Computed values

crystal  space group  case  theory  result  measured
MgCdZnO$_{3}$  P3m1, trigonal  external pressure of 10 GPa  PBEsol0  calculated minimum direct band gap 2.678 eV  -
Cu$_{2}$MgGeS$_{2}$Te$_{2}$  Fmm2, orthorhombic  using the Cu$_{2}$CdGeS$_{2}$Te$_{2}$ cell parameters  HSE06  calculated minimum direct band gap 1.052 eV  -
Cu$_{3}$As  Pm-3m, cubic  -  M11  calculated minimum direct band gap 5.792 eV  -
ordered In0.25Ga0.25Al0.5N  P-42m  (001) in-plane biaxial strain of +2%  HSE06  calculated minimum direct band gap 3.067 eV  -
Hg$_{3}$ZnSTe$_{3}$  R3m, rhombohedral  -  HSE06  calculated minimum direct band gap 0.506 eV; orientationally averaged effective hole mass (harmonic average) 0.207 m₀  -
Cs$_{2}$SrGe$_{2}$Se$_{2}$S$_{2}$  C2/m, monoclinic  using the Cs$_{2}$SrSn$_{2}$Se$_{2}$S$_{2}$ cell parameters  HSE06  calculated minimum direct band gap 1.623 eV  -
CsScGeBr$_{3}$Cl$_{3}$  P1, triclinic  -  HSE06  calculated minimum direct band gap 4.111 eV  -
AlTaO$_{4}$  P2/c, monoclinic  using the AlVO$_{4}$ cell parameters  DD-RSH-CAM  calculated minimum direct band gap 6.928 eV  -
γ-Ge$_{2}$SiN$_{4}$  -  (111) plane strained biaxially by +3%, remaining dimensions unchanged  DD-RSH-CAM  calculated minimum direct band gap 3.131 eV  -
Mg2HfO4  Fd-3m  at 16 GPa  r2SCAN  calculated minimum direct band gap 5.946 eV  -
Cs4Br3I  Cmmm  -  HSE06  calculated minimum direct band gap 4.996 eV  -
MgHg$_{3}$Te$_{4}$  P3m1, trigonal  -  HSE06  calculated minimum direct band gap 0.462 eV  -
Cd$_{2}$Zn$_{3}$Te$_{5}$  I-4m2, tetragonal  sheared by +1.2% between the [100] and [001] axes  r2SCAN  calculated minimum direct band gap 1.408 eV  Cd0.4Zn0.6Te (alloy, zinc blende, F-43m): optical gap 1.7 eV (film, direct; thermally evaporated, annealed at 400 C in Ar, UV-VIS-NIR spectroscopy)
tetragonal scheelite BiVO$_{4}$  I4$_{1}$/a, tetragonal  biaxially strained by -1.5% in the (110) plane  r2SCAN  calculated minimum direct band gap 2.435 eV  -
Li2BaP2  I4/mmm  -  HSE06  calculated minimum direct band gap 0.911 eV  -
Ca$_{2}$ZrSnN$_{4}$  P2/m, monoclinic  external pressure of 6 GPa  HSE06  calculated minimum direct band gap 2.230 eV  -